First-principles data

[DFT-r2SCAN] B1 SiC: mean density of states in a window of roughly ±0.2 eV centred on EF = 0.098 states/eV per atom, total energy per atom referenced to the wurtzite (B4) structure = 830.1 meV atom⁻¹
[DFT-PBE] W3Nb [Pm-3m]: mean density of states in a window of roughly ±0.2 eV centred on EF = 1.476 states/eV per atom, mean Fermi speed = 3.416 10⁵ m/s
[AM05] rock-salt NbC: mean density of states in a window of roughly ±0.2 eV centred on EF = 0.356 states/eV per atom, mean Fermi speed = 8.294 10⁵ m/s, polarization-averaged intraband plasma energy = 7.626 eV, orientationally averaged ρλ figure of merit = 7.029 10⁻¹⁶ Ω m²
[DFT (LDA)] tetragonal NbSiAs [P4/nmm]: mean density of states in a window of roughly ±0.2 eV centred on EF = 0.196 states/eV per atom
[LDA (VWN)] trigonal intermetallic NiCuSn2 [P-3m1]: mean density of states in a window of roughly ±0.2 eV centred on EF = 0.384 states/eV per atom, mean Fermi speed = 8.686 10⁵ m/s
[AM05] AlB2-type HfB2 [P6/mmm], under 10 GPa: mean density of states in a window of roughly ±0.2 eV centred on EF = 0.098 states/eV per atom
[DFT-PBEsol] tetragonal GaAl2N2As [I-4m2]: mean density of states in a window of roughly ±0.2 eV centred on EF = 0.153 states/eV per atom, G_VRH = 56.34 GPa, modulus of elasticity (Hill average) = 148.1 GPa, elastic stiffness coefficient c11 = 197.1 GPa, elastic stiffness coefficient c12 = 89.63 GPa, elastic stiffness coefficient c13 = 111.2 GPa
[DFT (LDA)] cubic intermetallic TiNbMoRu [F-43m]: mean density of states in a window of roughly ±0.2 eV centred on EF = 0.748 states/eV per atom, mean Fermi speed = 4.052 10⁵ m/s
[DFT-PBEsol] α-Pt2Si, under 4 GPa: mean density of states in a window of roughly ±0.2 eV centred on EF = 0.249 states/eV per atom, mean Fermi speed = 10.48 10⁵ m/s, polarization-averaged intraband plasma energy = 7.269 eV, ab-plane unscreened plasma frequency = 6.075 eV, c-axis Drude plasma frequency = 9.205 eV, orientationally averaged ρλ figure of merit = 10.75 10⁻¹⁶ Ω m²
[DFT-PBEsol] WC-type VN: mean density of states in a window of roughly ±0.2 eV centred on EF = 0.152 states/eV per atom, mean Fermi speed = 2.536 10⁵ m/s, G_VRH = 281.8 GPa, modulus of elasticity (Hill average) = 671.8 GPa, elastic stiffness coefficient c11 = 672.5 GPa, elastic stiffness coefficient c12 = 207.1 GPa [measured: VN (NaCl type, Fm-3m): shear modulus 142 GPa, Young's modulus 357 GPa]
[DFT-PBEsol] TaCo2Al [P4/mmm]: mean density of states in a window of roughly ±0.2 eV centred on EF = 0.693 states/eV per atom, mean Fermi speed = 3.819 10⁵ m/s, G_VRH = 100.8 GPa, modulus of elasticity (Hill average) = 261.9 GPa, elastic stiffness coefficient c11 = 338.3 GPa, elastic stiffness coefficient c12 = 153.2 GPa
[rSCAN] BiGaN2 [P-4m2]: mean density of states in a window of roughly ±0.2 eV centred on EF = 0.162 states/eV per atom, mean Fermi speed = 3.683 10⁵ m/s
[DFT-PBE] epsilon-ZrH2: mean density of states in a window of roughly ±0.2 eV centred on EF = 0.209 states/eV per atom, G_VRH = 33.31 GPa, modulus of elasticity (Hill average) = 92.20 GPa, elastic stiffness coefficient c11 = 227.5 GPa, elastic stiffness coefficient c12 = 91.99 GPa, elastic stiffness coefficient c13 = 104.9 GPa
[DFT (LDA)] LaCu2 [P6/mmm]: mean density of states in a window of roughly ±0.2 eV centred on EF = 0.598 states/eV per atom, mean Fermi speed = 5.476 10⁵ m/s, G_VRH = 20.46 GPa, modulus of elasticity (Hill average) = 56.74 GPa, elastic stiffness coefficient c11 = 128.6 GPa, elastic stiffness coefficient c12 = 96.86 GPa
[DFT-PBE] Al [Fm-3m]: mean density of states in a window of roughly ±0.2 eV centred on EF = 0.394 states/eV per atom, mean Fermi speed = 15.04 10⁵ m/s
[DFT (LDA)] trigonal vanadium niobium carbide (VNbC) [P3m1]: mean density of states in a window of roughly ±0.2 eV centred on EF = 0.621 states/eV per atom, mean Fermi speed = 2.343 10⁵ m/s